Calculated properties

cubic Cd4Al6MoO16 (space group I-43m, #217) by r²SCAN → elastic shear modulus 33.7 GPa, Young's modulus 90.2 GPa, Poisson coefficient 0.34, calculated density 4.10 g/cm^3, bulk modulus −V(∂P/∂V) 92.6 GPa, universal anisotropy factor AU 1.1
orthorhombic Li3TcH6 (space group Pnnm, #58) by r²SCAN → small-sphere absorption in water over the 400–700 nm range 16 μm²/μm³, small-sphere absorption in water over the 700–1350 nm range 5.8 μm²/μm³
tetragonal BaMgIn2Al (space group I-4m2, #119) by r²SCAN → per-atom electron population of the occupied Al(3p) states 2.4, centre of gravity of the occupied Al 3p states with respect to the Fermi energy -2.76 eV
cubic YbPt2 (space group Fd-3m, #227) by r²SCAN → ⟨q_Bader⟩(Yb) 1.46 e, ⟨q_Bader⟩(Pt) -0.73 e